{"formula": "Hf3Ni4Sb4", "sg": "I-42m", "xc": "r2SCAN + SOC", "remark": "The undoped crystal's own electrons and holes change the coefficient by 10 μV/K or more up to 10¹⁸ per cm³ at 600 K and up to 10¹⁹ at 900 K, and the second set's often at heavier doping and lower temperature too. Those values, of which some even have their sign reversed, hang on the gap, and on giving electrons and holes the same relaxation time. HSE06 gives these bands a gap of 0.84 eV", "S (undoped, 600 K) [μV/K]": -72, "S (undoped, 900 K) [μV/K]": -112}